DFT results

According to PBEsol, CaCdAsCl (P-6m2) has an E_f of -1.06 eV/atom.

At the PBEsol level, lithium metatantalate (R-3c, no. 167) shows a bulk modulus of 158 GPa. As measured, LiTaO3 (trigonal, R3c) has a bulk modulus of 126.36 GPa (298 K, Hill average of measured adiabatic single-crystal elastic constants).

According to PBE, Sr4Sb2O (I4/mmm, no. 139) (in the Sr4As2O lattice) has a calculated smallest direct gap of 0.940 eV.

According to PBE, the Ag-Au compound AgAu2 (Cmcm, no. 63) (+1% (001) biaxial strain) has a maximum distance from Ag to its first-shell neighbors of 2.956 Å and an out-of-plane strain ε⊥ for the (001) orientation of -1.535 %.